* underdense amorphous InGaZnO4 of density 4.75 g/cm³, In atom (with a share of the trapped electrons; neighbours O at 2.03, 2.12 and 2.18 Å; nearest metal Ga at 2.83 Å; 3.03 Å from the defect) at interstitial H (charge -1; as a hydroxyl; nearest metals Ga at 2.6 Å, In at 2.9 Å, In at 3.0 Å, Ga at 3.8 Å and Zn at 3.8 Å): HSE06 ΔSCF on r2SCAN geometries (remark: not checked against measurements; a learned potential made the glass; metals trap two of the electrons, and in HSE06 such forms are almost never as stable as charge +1; without the cell's charged background, about 0.2 eV higher per unit of positive charge) In 3d XPS binding energy shift vs. the mean over In atoms in the defect-free film -0.59 eV
* amorphous In-Ga oxide (In:Ga = 1:1), In atom (neighbours O at 2.06, 2.07, 2.10, 2.10 and 2.42 Å; nearest metal Ga at 3.02 Å; 3.28 Å from the defect) at interstitial H (charge +1; as a hydroxyl; nearest metals In at 2.7 Å, In at 2.7 Å, In at 2.7 Å, Ga at 3.0 Å and In at 3.3 Å): r2SCAN ΔSCF (remark: not checked against measurements; a learned potential made the glass; without the cell's charged background, about 0.2 eV higher per unit of positive charge) In 3d XPS binding energy shift vs. the mean over In atoms in the defect-free film 0.20 eV
* amorphous In-Ga-Zn oxide (In:Ga:Zn = 4:1:1), In atom (with a share of the trapped electrons; neighbours O at 2.13, 2.18 and 2.21 Å; nearest metal In at 2.74 Å; 2.69 Å from the defect) at interstitial H (charge -1; as a hydroxyl; nearest metals Ga at 2.5 Å, In at 2.6 Å, In at 2.7 Å, Ga at 2.8 Å and In at 3.1 Å): HSE06 ΔSCF on r2SCAN geometries (remark: not checked against measurements; a learned potential made the glass; metals trap two of the electrons, and in HSE06 such forms are almost never as stable as charge +1; includes a lasting rearrangement of the glass; without the cell's charged background, about 0.2 eV higher per unit of positive charge) In 3d XPS binding energy shift vs. the mean over In atoms in the defect-free film -0.09 eV